DFT results

Calculations on the polar o-phase of ZrO2 (Pca2₁) ((101) film, -3% biaxial strain, homogeneous switching via the tetragonal phase) with HSE06 on r2SCAN+rVV10 geometries yield a computed bandgap energy (at the transition state) of 5.8 eV.